| Crystal | Space group | Case | Theory | Remark | Result |
|---|---|---|---|---|---|
| MoTeO6 | P21/c, monoclinic | - | r²SCAN+U | - | formation energy per atom -1.45 eV atom⁻¹ |
| Ti3AgAu2Al3 | Cmcm | (221) surface | DFT-r2SCAN | - | surface energy σ 1.22 J/m^2 |
| LaSr3H9 | P4/mmm, tetragonal | - | DFT-r2SCAN | - | cell volume per atom 14.6 Å³/atom |
| CuGeO3 (copper germanate) | P-1, triclinic | (001)-oriented surface | r²SCAN+U+rVV10 | - | surface energy σ 0.38 J/m^2 |
| Al3Ca (21-30) surface | P63/mmc, hexagonal | - | r²SCAN+rVV10 | perhaps lowered by a distortion | surface energy σ 0.92 J/m^2 |
| orthorhombic tantalum nickel selenide | - | - | r²SCAN+rVV10 | - | lowest antisite pair formation energy 2.42 eV |
| BeNaAsO4 | I-4, tetragonal | - | DFT-r2SCAN | - | mass density 3.37 g cm⁻³; energy relative to the most stable decomposition products -64 meV/atom; atomisation energy per atom 4.81 eV atom⁻¹ |
| Sr3MoO6 | R-3 | interstitial H | r²SCAN, against HSE06's band edges | - | E_C − E_D 1.06 eV; E_f(H_i⁺) at the VBM referenced to H2(g) -2.36 eV |
| Mg5TeSe3S | P3m1, trigonal | - | DFT-r2SCAN | - | formation energy per atom -1.38 eV atom⁻¹ |
| Pt10As3Te17 | Cm, monoclinic | - | DFT-r2SCAN | - | cell volume per atom 24.9 Å³/atom |
| TaNi | P4/nmm | (102) surface, no spin | DFT-r2SCAN | - | work function Φ 4.53 eV |
| BeIr2 | P-3m1, trigonal | - | r²SCAN+rVV10 | - | theoretical band gap 0.00 eV |
| Ba2N (dibarium nitride) | R-3m, rhombohedral | scheme: MBD-FI, parts: layers | HSE06 without dispersion (on r²SCAN+rVV10's structures) | - | HSE06 interlayer binding energy without van der Waals correction 42.9 meV/Å² |
| Ga4Ni24FeGe3 | Pm-3m, cubic | - | DFT-r2SCAN | - | cell volume per atom 11.0 Å³/atom |
| KGeTaO5 | P-1 | - | DFT-HSE06 | - | theoretical band gap 5.08 eV |
| Al4BeP4Se | Pmn21, orthorhombic | carriers: holes | HSE06 with spin-orbit coupling where it matters, averaged at 300 K, over all directions | - | avg. m_h* at the HSE06 level 0.60 mₑ |
| Sr2SnSe3 | C2/m | - | r²SCAN+rVV10 | - | B_0 49 GPa |
| SnP2O6F2 | P-3, trigonal | - | DFT-r2SCAN | - | magnetic moment per atom 0.00 μB/atom |
| pyrochlore gadolinium stannate | - | - | DFT-r2SCAN | - | mass density 7.67 g cm⁻³; energy relative to the most stable decomposition products -91 meV/atom; atomisation energy per atom 5.93 eV atom⁻¹ |
| SbAsI6 | R3, rhombohedral | - | the study of doping limits (r²SCAN+rVV10, against HSE06's band edges) | - | lowest Fermi level attainable by p-type doping, referenced to the VBM 0.38 eV; CBM energy minus n-type Fermi-level pinning energy 1.26 eV; lesser of the p-type doping limit above E_V and the n-type doping limit below E_C 0.38 eV |
| CuLi2Cs3SeS2 | Pmma, orthorhombic | - | rev-vdW-DF2 | - | mass density 3.98 g cm⁻³; energy relative to the most stable decomposition products 41 meV/atom |
| SnYGe (151) surface | Cmcm, orthorhombic | - | DFT-r2SCAN | - | surface energy σ 0.89 J/m^2 |
| GaBe2CuTe4 | I-4, tetragonal | - | r²SCAN+rVV10 | - | mass density 5.60 g cm⁻³; energy relative to the most stable decomposition products 13 meV/atom; atomisation energy per atom 3.50 eV atom⁻¹ |
| Cu2ScY | Fm-3m, cubic | - | r²SCAN, from the Fermi surface | - | mean plasma frequency 4.93 eV |
| Co2ZrSi2 (001) surface | I4/mmm, tetragonal | - | DFT-r2SCAN | on the Zr side of (001), with the saddle 0.04 eV below the gas | dissociative adsorption barrier of gas-phase H2 (r2SCAN) 0 eV |
| PtSrO3 (001) surface | Pbca, orthorhombic | - | DFT-r2SCAN | - | ionisation energy I at the semilocal level 4.04 eV; electron affinity χ from a semilocal functional 1.74 eV |
| Co2AlSb | P4/mmm | - | DFT-r2SCAN | - | cell volume per atom 16.9 Å³/atom |
| V2Bi4O11 | P21/c, monoclinic | - | DFT-r2SCAN | - | B_0 49 GPa |
| Nb3Se2S4 (100) surface | P42/n, tetragonal | - | DFT-r2SCAN | - | surface energy σ 0.38 J/m^2 |
| ZnCu2SiTeSe3 (010) surface | Cm, monoclinic | - | DFT-r2SCAN | - | surface energy σ 0.49 J/m^2 |
| Sn6Pt2Ni | P-3m1, trigonal | - | DFT-r2SCAN | - | B_0 102 GPa |
| Na2Ba2O6 | P21/c, monoclinic | - | DFT-r2SCAN | - | mass density 4.55 g cm⁻³; energy relative to the most stable decomposition products 31 meV/atom; atomisation energy per atom 4.03 eV atom⁻¹ |